{"formula": "Ba2LaRh", "sg": "P4/nmm", "case": "(100)-oriented surface, film thickness 10.2 Å", "xc": "HISS+SOC", "remark": "doubtful: it includes the strain energy of another functional's geometry", "surface energy γ [J m⁻²]": 0.56}
{"formula": "Cu2NiO3", "sg": "Pmmn", "case": "(010) surface, 4.7 Å film", "xc": "PBEsol", "remark": "not the ground state", "surface energy γ [J m⁻²]": 0.92}
{"formula": "ScAuIn", "sg": "P-6m2", "case": "(11-20)-oriented surface, film thickness 4.7 Å", "xc": "MACE-MPA-0 (machine-learned potential)", "surface energy γ [J m⁻²]": 0.82}
{"formula": "V4Pd5", "sg": "I4/mmm", "case": "(001)-oriented surface, film thickness 5.5 Å", "xc": "MEAM (force field)", "surface energy γ [J m⁻²]": 2.33}
{"formula": "Cs2NaCrF6", "sg": "Fm-3m", "case": "(110) surface, 9.2 Å film", "xc": "LDA+U", "remark": "doubtful: it includes the strain energy of another functional's geometry", "surface energy γ [J m⁻²]": 0.57}
{"formula": "KCdAs", "sg": "P4/nmm", "case": "(100)-oriented surface, film thickness 6.8 Å", "xc": "HSE06", "surface energy γ [J m⁻²]": 0.44}
{"formula": "CaSc4Ga5", "sg": "P4/mmm", "case": "(110)-oriented surface, film thickness 4.8 Å", "xc": "r2SCAN+D3(BJ)", "surface energy γ [J m⁻²]": 1.28}
{"formula": "Co2ZrGe2", "sg": "I4/mmm", "case": "(100)-oriented surface, film thickness 7.5 Å", "xc": "LDA", "remark": "doubtful: it includes the strain energy of another functional's geometry", "surface energy γ [J m⁻²]": 2.45}
{"formula": "Ni3Sb", "sg": "Pm-3m", "case": "(111)-oriented surface, film thickness 8.5 Å", "xc": "MACE-MPA-0 (machine-learned potential)", "surface energy γ [J m⁻²]": 1.20}
{"formula": "tantalum diarsenide", "sg": "I4/mmm", "case": "(101)-oriented surface, film thickness 9.5 Å", "xc": "PET-OMat-S (machine-learned potential)", "surface energy γ [J m⁻²]": 0.59}
{"formula": "ScPtAgIn", "sg": "F-43m", "case": "(110)-oriented surface, film thickness 7.0 Å", "xc": "r2SCAN", "surface energy γ [J m⁻²]": 1.11}
{"formula": "SrAs", "sg": "Immm", "case": "(100)-oriented surface, film thickness 9.1 Å", "xc": "PET-OMAD-S (machine-learned potential)", "surface energy γ [J m⁻²]": 0.60}